First-principles data

Rb2Cu2TeS [P21/m, #11]
functional: r2SCAN
crystallographic density D_x: 3.97 g cm⁻³
energy above the lowest-energy combination of other phases: 68 meV per atom
energy of cohesion: 3.14 eV per atom